DFT results

## AlCoY (Imma, no. 74)
DFT (r2SCAN) results
cell volume per atom: 17.6 A^3/atom

## GdS3Si (R-3, no. 148)
hybrid DFT (HSE06) results
calculated direct gap Eg^dir: 2.09 eV

## (21-34)-oriented Ru7ScTi6 surface (R-3, no. 148)
DFT (r2SCAN) results
surface formation energy: 2.87 J m-2

## GeMg26Se27 (F-43m, no. 216)
HSEsol results
total magnetic moment per atom: 0.00 Bohr magnetons per atom